With PET-MAD-S 1.6 (machine-learned potential), we obtain for Sc2InSe [R3m] an energy of formation of -1.11 eV per atom.
Calculations on LuCuHgAs₂ [P3m1] with PBEsol+D3 (remark: doubtful: it includes the strain energy of another functional's geometry) yield an energy of formation of -0.46 eV per atom.
With TM, we obtain for NaGaAs [C2/m] (remark: doubtful: it includes the strain energy of another functional's geometry) an energy of formation of -0.38 eV per atom.
Calculations on Na₃MoO₄ [I4̄2m] with r2SCAN yield an energy of formation of -2.02 eV per atom.